First-principles data

RPBE//rev-vdW-DF2 gives CH3CH(CH)CH3 adsorbed on Al-terminated γ-TiAl(110) (remark: the same calculation in rev-vdW-DF2 missed its lab check) a formation energy relative to CH4(g) and H2(g) of 3.83 eV. transition-state theory on optB88-vdW//r²SCAN+rVV10 predicts that the reaction MoCl5 → MoCl4* + Cl* at a full inhibitor layer of trimethylamine (bound by NMe3 → C3H8N* + ½ H2; 3.3 per nm²), less one molecule per cell, on bare Mo(110) surface (lateral cell area 1.54 nm², under 10 Pa of gas) (remark: not checked against measurements; from a constrained structure, not a true saddle; other bonds change too; with estimated vibrations) has a log10(r_net / s⁻¹) per site at 250 °C, competing reactions neglected of 4.1, a log10(r_net / s⁻¹) per site at 400 °C, competing reactions neglected of 4.1 and a log10(r_net / s⁻¹) per site at 550 °C, competing reactions neglected of 4.0. transition-state theory on ωB97M-V//r²SCAN+rVV10 with a CCSD(T) cluster correction predicts that the reaction Ge-H* + SiCl4 → Ge-SiCl3* + HCl (ligand exchange on a hydrogen-ended surface) on H-terminated Ge(100)-(2×1) with one H per dimer atom (surface cell area 1.28 nm²) (remark: not checked against measurements) has a log10(k/s⁻¹) from the adsorbed state at 300 °C of -5.0 and a log10(k/s⁻¹) from the adsorbed state at 400 °C of -2.3. rev-vdW-DF2 predicts that an ordered monolayer of the thiol C4H10S (R-SH → RS* + H*, R = butyl, H* on a surface anion) on bare rutile SnO2(110) (grafting density 3.11 molecules/nm², 2 per simulation cell) (remark: not checked against measurements; sensitive to the slab's thickness) has a grafting energy per molecule from the vapour onto the ungrafted surface (favourable when negative) of -2.07 eV and a monolayer formation energy per unit area from the uncoated surface and the gas (negative if favourable) of -6.4 eV/nm².